Simulation summary

Be4Ga8Sn4As16H (P2) by r²SCAN → mean atomic volume 22.0 Å³ per atom
monoclinic Pb1 Rb8 Sn3 Te12 (C2, #5) by HSE06+D3 → mean atomic volume 36.2 Å³ per atom